First-principles data

crystal, case, theory, remark, "min. d(C–Mo), adsorbate C to surface Mo [Å]"
CF2 adsorbed on the clean Mo(110) surface, "non-dissociative adsorption, θ = 0.89 nm⁻²", rev-vdW-DF2, "at best metastable, as a reacted form is lower in r2SCAN+rVV10", 2.07